Calculated properties

Calculations on the silicon (1 1 0) surface (3.8 Å film, hydrogen-capped) with revTPSS yield an E<sub>vac</sub> − E<sub>CBM</sub> of 2.97 eV.

With HSE06@PBE, we obtain for the rhombohedral CaHfO<sub>2</sub>F<sub>2</sub> (11-20) surface (R3m, rhombohedral) (7.4 Å film) an E<sub>vac</sub> − E<sub>CBM</sub> of 1.24 eV.